Simulation summary

rhombohedral Ni4CdO8(01-12) (R-3m, rhombohedral) by BEEF-vdW, on RPBE's structures → ΔE_ads of H* (DFT, BEEF-vdW) -1.92 eV, ΔE_ads of O* (DFT, BEEF-vdW) 2.20 eV, hydrogen adsorption energy minus oxygen adsorption energy with the BEEF-vdW functional -4.12 eV
rhombohedral Zr3ON(0001) (R-3, rhombohedral) by BEEF-vdW, on RPBE's structures → ΔE_ads of H* (DFT, BEEF-vdW) -0.91 eV
trigonal Ni7Co2(0001) (P-31m, trigonal) by BEEF-vdW, on RPBE's structures → ΔE_ads of H* (DFT, BEEF-vdW) -0.26 eV, ΔE_ads of S* (DFT, BEEF-vdW) -1.66 eV, hydrogen adsorption energy minus sulfur adsorption energy with the BEEF-vdW functional 1.40 eV
Hf2Ta3Ge4 (P21/c), (100) surface by BEEF-vdW, on RPBE's structures → ΔE_ads of H* (DFT, BEEF-vdW) -0.70 eV
monoclinic Be2Zr3B4(310) (C2/m, monoclinic) by BEEF-vdW, on RPBE's structures → ΔE_ads of H* (DFT, BEEF-vdW) -1.24 eV, BEEF-vdW-computed energy of adsorption for OH -2.57 eV, BEEF-vdW adsorption energy difference E_ads(H) − E_ads(OH) 1.33 eV
orthorhombic ReTaSi(231) (Ima2, orthorhombic) by BEEF-vdW, on RPBE's structures → ΔE_ads of H* (DFT, BEEF-vdW) -0.88 eV
orthorhombic Pd3Li5(110) (Cmmm, orthorhombic) by BEEF-vdW, on RPBE's structures → ΔE_ads of H* (DFT, BEEF-vdW) -0.49 eV, ΔE_ads of S* (DFT, BEEF-vdW) -2.23 eV, hydrogen adsorption energy minus sulfur adsorption energy with the BEEF-vdW functional 1.74 eV
AlB2 (P6/mmm), (10-11) surface, slab: large by BEEF-vdW, on RPBE's structures → ΔE_ads of H* (DFT, BEEF-vdW) -0.56 eV